{"compound": "Ba2SnPbO6", "space_group": "P4/mmm", "method": "r2SCAN", "remark": "doubtful", "density of states within about 0.2 eV of the Fermi energy [states/eV per atom]": 0.022}
{"compound": "MgSnTe2", "space_group": "R-3m, rhombohedral", "system": "at 3 GPa", "method": "LDA", "remark": "doubtful", "density of states within about 0.2 eV of the Fermi energy [states/eV per atom]": 0.081}
{"compound": "Pd5PtSi3", "space_group": "Amm2, orthorhombic", "system": "+0.75% uniaxial strain along [001]", "method": "PBE", "density of states within about 0.2 eV of the Fermi energy [states/eV per atom]": 0.208, "energy relative to the unstrained structure [meV atom⁻¹]": 0.213, "uniaxial tensile stress (negative in compression) [GPa]": 0.640}
{"compound": "Si5C3Ge2", "space_group": "Imm2", "system": "+1% uniaxial strain along [001]", "method": "PBE", "density of states within about 0.2 eV of the Fermi energy [states/eV per atom]": 0.149, "energy relative to the unstrained structure [meV atom⁻¹]": 0.536, "uniaxial tensile stress (negative in compression) [GPa]": 1.355}
{"compound": "CoFeB2", "space_group": "Pmn21, orthorhombic", "system": "-1.5% biaxial strain in the (010) plane", "method": "revPBE", "density of states within about 0.2 eV of the Fermi energy [states/eV per atom]": 0.551, "spin polarization near the Fermi level [%]": -63.42, "largest local magnetic moment (spin contribution) [Bohr magnetons]": 1.302, "energy relative to the unstrained structure [meV atom⁻¹]": 4.618, "mean in-plane normal stress in the tension-positive convention [GPa]": -6.428}
{"compound": "Mn2Sb", "space_group": "P4/nmm, tetragonal", "lab value": "ordered moment = 3.9 μB (for Mn, site II, neutron diffraction)", "method": "PBEsol", "remark": "not the ground state", "density of states within about 0.2 eV of the Fermi energy [states/eV per atom]": 0.908, "largest local magnetic moment (spin contribution) [Bohr magnetons]": 2.906}
{"compound": "SnZn2PCl3", "space_group": "P4/mmm, tetragonal", "method": "PBE", "density of states within about 0.2 eV of the Fermi energy [states/eV per atom]": 0.168}
{"compound": "Mn2Na2CS", "space_group": "P4mm, tetragonal", "method": "PBE", "density of states within about 0.2 eV of the Fermi energy [states/eV per atom]": 0.620, "spin polarization near the Fermi level [%]": -21.61, "largest local magnetic moment (spin contribution) [Bohr magnetons]": 1.105}
{"compound": "TiGeSi", "space_group": "Fdd2, orthorhombic", "method": "LDA", "density of states within about 0.2 eV of the Fermi energy [states/eV per atom]": 0.377}
{"compound": "NbSeTe", "space_group": "P-3m1, trigonal", "method": "PBE", "density of states within about 0.2 eV of the Fermi energy [states/eV per atom]": 0.993}
{"compound": "NaCl-type LaTe", "system": "+0.75% biaxial strain in the (110) plane", "method": "PBEsol", "density of states within about 0.2 eV of the Fermi energy [states/eV per atom]": 0.684, "average Fermi velocity [10⁵ m/s]": 6.482, "energy relative to the unstrained structure [meV atom⁻¹]": 1.037, "mean in-plane normal stress in the tension-positive convention [GPa]": 0.691}
{"compound": "RuPd3Ge2Si2", "space_group": "Pm, monoclinic", "method": "PBE", "density of states within about 0.2 eV of the Fermi energy [states/eV per atom]": 0.323}
{"compound": "CuBa2S3", "space_group": "P-6, hexagonal", "method": "r2SCAN", "density of states within about 0.2 eV of the Fermi energy [states/eV per atom]": 0.476, "spin polarization near the Fermi level [%]": -82.46, "largest local magnetic moment (spin contribution) [Bohr magnetons]": 0.364}
{"compound": "In3Au2Sb", "space_group": "R3m, rhombohedral", "system": "-0.75% biaxial strain in the (0001) plane", "method": "SCAN", "density of states within about 0.2 eV of the Fermi energy [states/eV per atom]": 0.331}
{"compound": "GaInNAs", "space_group": "R3m, rhombohedral", "system": "+3.38% shear strain between [0001] and [1-100]", "method": "PBEsol", "density of states within about 0.2 eV of the Fermi energy [states/eV per atom]": 0.328, "energy relative to the unstrained structure [meV atom⁻¹]": 1.080, "shear component of the stress tensor [GPa]": 0.537}
{"compound": "ordered CoGa0.5Al0.5", "space_group": "P4/mmm, tetragonal", "system": "-1% biaxial strain in the (110) plane", "method": "RPBE", "density of states within about 0.2 eV of the Fermi energy [states/eV per atom]": 0.537, "average Fermi velocity [10⁵ m/s]": 2.495, "energy relative to the unstrained structure [meV atom⁻¹]": 2.661, "mean in-plane normal stress in the tension-positive convention [GPa]": -3.603}
{"compound": "ScB3N4", "space_group": "Pmm2, orthorhombic", "system": "on the lattice of AlB3N4", "method": "vdW-DF-cx", "density of states within about 0.2 eV of the Fermi energy [states/eV per atom]": 0.165}
{"compound": "AgW3", "space_group": "Cmmm, orthorhombic", "method": "WC", "density of states within about 0.2 eV of the Fermi energy [states/eV per atom]": 0.607, "average Fermi velocity [10⁵ m/s]": 5.441}
{"compound": "AuMnZr", "space_group": "C2/m, monoclinic", "system": "-2% biaxial strain in the (010) plane", "method": "PBEsol", "density of states within about 0.2 eV of the Fermi energy [states/eV per atom]": 0.864, "spin polarization near the Fermi level [%]": 0.97, "largest local magnetic moment (spin contribution) [Bohr magnetons]": 3.119, "energy relative to the unstrained structure [meV atom⁻¹]": 5.478, "mean in-plane normal stress in the tension-positive convention [GPa]": -2.171}
{"compound": "ordered Ta0.4Nb0.6N", "space_group": "C2/m, monoclinic", "system": "at 8 GPa", "method": "PBEsol", "density of states within about 0.2 eV of the Fermi energy [states/eV per atom]": 0.368}
{"compound": "NbTiN2", "space_group": "P4/mmm, tetragonal", "system": "-2.4% biaxial strain in the (001) plane", "method": "PBEsol", "density of states within about 0.2 eV of the Fermi energy [states/eV per atom]": 0.430, "average Fermi velocity [10⁵ m/s]": 8.015, "energy relative to the unstrained structure [meV atom⁻¹]": 28.41, "mean in-plane normal stress in the tension-positive convention [GPa]": -20.34}
{"compound": "δ-TiN", "system": "-0.5% uniaxial strain along [110]", "method": "LDA", "density of states within about 0.2 eV of the Fermi energy [states/eV per atom]": 0.405, "average Fermi velocity [10⁵ m/s]": 7.258}
{"compound": "MoVTiN3", "space_group": "P3m1, trigonal", "system": "at 4 GPa", "method": "LAK", "density of states within about 0.2 eV of the Fermi energy [states/eV per atom]": 0.462}
{"compound": "CuAl2-type RhZr2", "method": "LAK", "density of states within about 0.2 eV of the Fermi energy [states/eV per atom]": 1.265}